DFT results

- tetragonal ZrPt$_{5}$Si (space group P4/mmm): r²SCAN modulus of elasticity in shear 88.1 GPa, modulus of elasticity in tension 235 GPa, negative ratio of transverse to axial strain 0.33, density 16.3 g cm⁻³, bulk modulus 236 GPa, universal anisotropic index 0.39
- orthorhombic CaGaAs (space group Cmcm): r²SCAN modulus of elasticity in shear 44.6 GPa, modulus of elasticity in tension 106 GPa, negative ratio of transverse to axial strain 0.19, density 4.35 g cm⁻³, bulk modulus 57.2 GPa, universal anisotropic index 0.05
- C7H6FNO (space group P21/c): r2SCAN+rVV10 modulus of elasticity in shear 5.5 GPa, modulus of elasticity in tension 14.3 GPa, negative ratio of transverse to axial strain 0.31, density 1.50 g cm⁻³, bulk modulus 11.2 GPa, universal anisotropic index 3.4
- tetragonal MgFe$_{3}$Cr$_{8}$O$_{16}$ (space group P$\bar{4}$m2): r2SCAN+U modulus of elasticity in shear 70.0 GPa, modulus of elasticity in tension 187 GPa, negative ratio of transverse to axial strain 0.34, density 4.87 g cm⁻³, bulk modulus 191 GPa, universal anisotropic index 0.60
- La4Ir2In5 (space group P2/m): r²SCAN modulus of elasticity in shear 25.7 GPa, modulus of elasticity in tension 67.6 GPa, negative ratio of transverse to axial strain 0.32, density 8.35 g cm⁻³, bulk modulus 61.4 GPa, universal anisotropic index 0.48
- orthorhombic Y$_{2}$Fe$_{2}$In (space group Cmmm): r²SCAN modulus of elasticity in shear 37.5 GPa, modulus of elasticity in tension 95.2 GPa, negative ratio of transverse to axial strain 0.27, density 6.21 g cm⁻³, bulk modulus 68.6 GPa, universal anisotropic index 0.78
- orthorhombic La$_{2}$BiAs$_{3}$ (space group Imm2): r2SCAN+rVV10 modulus of elasticity in shear 35.1 GPa, modulus of elasticity in tension 89.2 GPa, negative ratio of transverse to axial strain 0.27, density 6.79 g cm⁻³, bulk modulus 64.4 GPa, universal anisotropic index 1.2
- La5Ti2O12 (space group C2/m): r²SCAN modulus of elasticity in shear 51.0 GPa, modulus of elasticity in tension 136 GPa, negative ratio of transverse to axial strain 0.33, density 5.66 g cm⁻³, bulk modulus 135 GPa, universal anisotropic index 0.16